DFT results

* LaRhIrP2 in P4/nmm, 193Ir Mössbauer spectrum: r²SCAN Mössbauer quadrupole splitting of iridium -0.33 mm/s, main component Vzz of the EFG tensor at Ir -2.13 ×10²¹ V/m², quadrupole asymmetry parameter for iridium 0.00
* ordered W0.875Mo0.125Se2 in P-6m2, No. 187, Mo monovacancy (VMo): HSE06 double acceptor level (-/2-) below Ec 0.39 eV
* RbTlIrF6 in P-31c, No. 163: r²SCAN magnitude of ms(Ir) with SOC 0.03 μB
* Ag2AuF8 in C2/m, No. 12: r²SCAN main component Vzz of the EFG tensor at Au 2.36 ×10²¹ V/m², quadrupole asymmetry parameter for gold 0.87, absolute value of eQV_zz/h at the gold nucleus 31.3 MHz, highest-frequency Au NQR line 17.5 MHz
* K2NpSnCl8 in P2/m: r2SCAN+rVV10 volume 32.1 Å3/atom
* AlTi4N3 MAX phase, holes: r2SCAN + spin-orbit coupling (remark: The undoped crystal's own electrons and holes change the coefficient by 10 μV/K or more up to 10²¹ per cm³ at 300 K, up to 10²¹ at 600 K and up to 10²¹ at 900 K, and the second set's often at heavier doping and lower temperature too. Those values, of which some even have their sign reversed, hang on the overlap, and on giving electrons and holes the same relaxation time. r2SCAN can close a real gap. HSE06 gives these bands no gap) thermoelectric power (TEP) at 300 K with doping of 1e+18 per cubic centimetre -8 uV/K, thermoelectric power (TEP) at 300 K with doping of 1e+19 per cubic centimetre -7 uV/K, thermoelectric power (TEP) at 300 K with doping of 1e+20 per cubic centimetre -4 uV/K
* VCo4Pt in P6/mmm, No. 191: r2SCAN + spin-orbit coupling mL(V) with spins along the c direction -0.017 μB, mL(Co) with spins along the c direction 0.060 μB, mL(Pt) with spins along the c direction 0.048 μB, V orbital magnetic moment (spin quantization axis along a) -0.021 μB
* Ta2Ni2Ir in P4/mbm, 193Ir Mössbauer spectrum: r²SCAN Mössbauer quadrupole splitting of iridium 3.79 mm/s, main component Vzz of the EFG tensor at Ir 24.6 ×10²¹ V/m², quadrupole asymmetry parameter for iridium 0.00
* zinc antimonite in P4_2/mbc, No. 135, Sn substituting for Sb (SnSb), defect formation energy minimized over growth conditions: r2SCAN with HSE06 band edges formation energy at the VBM for charge state +1 0.83 eV
* InCr3Te3 in P6_3/m, No. 176: r2SCAN + spin-orbit coupling mL(Cr) with spins along the c direction 0.018 μB, mL(Te) with spins along the c direction 0.012 μB, Cr orbital magnetic moment (spin quantization axis along a) 0.018 μB
* CaLaAuTe3 in Cmcm, No. 63, 197Au Mössbauer resonance: r2SCAN+rVV10 Mössbauer quadrupole splitting of gold 0.90 mm/s, main component Vzz of the EFG tensor at Au 7.41 ×10²¹ V/m², quadrupole asymmetry parameter for gold 0.98
* CaZrIrO6 in P-31c, No. 163: r²SCAN total magnetic moment per atom 0.00 μB per atom
* a-In–Te (12 at.% In and 88 at.% Te): r2SCAN+rVV10 formation energy per atom (E_form) -0.013 eV/atom
* β-gallia, P at an interstitial site (P_i), defect formation energy minimized over growth conditions: r2SCAN with HSE06 band edges formation energy with the Fermi level at midgap 0.88 eV
* CsAuF6 in R-3: r²SCAN main component Vzz of the EFG tensor at Au 0.49 ×10²¹ V/m², quadrupole asymmetry parameter for gold 0.00
* NaAgOsCl6 in P-31c: r²SCAN quadrupole asymmetry parameter for sodium 0.36, main component Vzz of the EFG tensor at Ag -2.39 ×10²¹ V/m², quadrupole asymmetry parameter for silver 0.35
* NiIrB in Fdd2, 193Ir Mössbauer spectrum: r²SCAN Mössbauer quadrupole splitting of iridium -3.55 mm/s, main component Vzz of the EFG tensor at Ir -21.9 ×10²¹ V/m², quadrupole asymmetry parameter for iridium 0.56
* Cu2PtGa in P21/m: r²SCAN main component Vzz of the EFG tensor at Pt -7.17 ×10²¹ V/m², quadrupole asymmetry parameter for platinum 0.54
* LaAuZnP2 in P3m1: r²SCAN main component Vzz of the EFG tensor at Au 20.4 ×10²¹ V/m², quadrupole asymmetry parameter for gold 0.00
* strontium orthostannate in Cmce, No. 64, holes: HSE06 + spin-orbit coupling thermoelectric power (TEP) at 300 K with doping of 1e+18 per cubic centimetre 735 uV/K, thermoelectric power (TEP) at 300 K with doping of 1e+19 per cubic centimetre 537 uV/K, thermoelectric power (TEP) at 300 K with doping of 1e+20 per cubic centimetre 342 uV/K, thermoelectric power (TEP) at 300 K with doping of 1e+21 per cubic centimetre 169 uV/K
* RbAuScTe3 in P21/m: r2SCAN+rVV10 absolute value of eQV_zz/h at the gold nucleus 162 MHz, highest-frequency Au NQR line 81.1 MHz
* pyrochlore lanthanum hafnium oxide in Fd-3m, No. 227, F substituting for O (FO), Wyckoff site 48f, x = 0.42, y = 0.12, z = 0.12, optimal growth conditions for forming this defect: r2SCAN with HSE06 band edges formation energy with the Fermi level at midgap -1.08 eV
* film of TmIn3(110) on Al6Ge5(10-11): r2SCAN+rVV10 (remark: this method failed a lab check: work of separation) work of interfacial separation 1.50 J/m2
* CdSnSbP in Cc, No. 9, Cd monovacancy (VCd): HSE06 (remark: further charges may be stable) transition level (0/2-) above Ev 0.28 eV, transition level (0/2-) below Ec 0.31 eV